Computed values

Crystal, Space group, Case, Method, Result
delafossite CuGaO2, R-3m, F-on-O substitution, r²SCAN with HSE06 band edges, (+/0) donor level above the valence band 2.38 eV; (+/0) donor level below the conduction band 0.07 eV
CrVO4-type InPO4, -, "neutral vacant O site, 8f position, fractional coordinates 0, 0.25, 0.06, oxygen-rich environment", r2SCAN, formation energy before geometry optimization 4.78 eV; change in net magnetic moment 0.0 μB
AgIn2AsS2, I-4m2, "Mg-on-In substitution, growth conditions most conducive to defect formation", r²SCAN+rVV10 with HSE06 band edges, defect formation energy of the 0 charge state for EF at the valence band edge 1.69 eV; defect formation energy of the -1 charge state for EF at the valence band edge 1.75 eV
Zn3Te2Se, Cc, "Li-on-Zn substitution, 4a site (0, 0.08, 0), most favorable growth conditions for the defect", r²SCAN+rVV10 with HSE06 band edges, defect formation energy of the 0 charge state for EF at the valence band edge 0.95 eV; defect formation energy of the -1 charge state for EF at the valence band edge 1.01 eV
ScSb3Te6, R-3m, "Sb and Sc on each other's sites, charge: 0", r²SCAN+rVV10, formation energy of a close antisite pair -0.18 eV
chalcopyrite CuAlS2, -, "(101) slab, top layer S, then Al, S and Al, from the bulk band edges", r2SCAN, valence band maximum below the vacuum level 5.7 eV
SnRuTe, P21/c, "(10-1) slab, top layer Sn, then Te", r2SCAN, vertical relaxation of surface tin (negative towards the centre of the slab) -0.25 Å
BaIr2Si9, C2/c, "(010) slab, top layer a half layer of Si, then Ba", r2SCAN, vertical relaxation of surface silicon (negative towards the centre of the slab) 0.04 Å